Calculated properties

According to r²SCAN+rVV10 with HSE06 band edges, fluorine replacing selenium in RbAgSe4 (P212121) (site 4a at 0.19 0.86 0.1) (remark: further charges may be stable) has a ZPL energy for electron capture by the 0 charge state of 1.05 eV, a structural relaxation energy after a defect of charge 0 captures an electron of 0.37 eV, a mean energy of the phonons coupled to electron capture by a center of charge 0 of 9 meV, a configuration-coordinate crossing-point barrier for electron capture by the 0 charge state of 0.31 eV, a luminescence band maximum for radiative capture of an electron by the defect with charge 0 of 0.68 eV and an emission linewidth at 300 K for electron capture by the 0 charge state of 0.33 eV. At the hybrid DFT (HSE06) level, interstitial H in Hg2GeSiAs4 (I-4) shows a trap level Et − Ev (0/+1) of 0.09 eV and a donor ionization energy (0/+1) of 0.00 eV. At the DFT (r2SCAN) level, a neutral gallium monovacancy in PdGa (P213) (Ga-rich) shows a formation energy E_f of 1.94 eV. According to DFT (r2SCAN), Zr6O11(100) (Pmm2) (terminated by Zr2O4 (out of Zr3O6), with Zr3O5 beneath and, on the other side, terminated by ZrO2 (out of Zr3O6), with Zr3O5 beneath) has a γ_avg of 1.35 J m⁻² and a mean direction-averaged surface stress (tensile positive) of 3.2 N/m.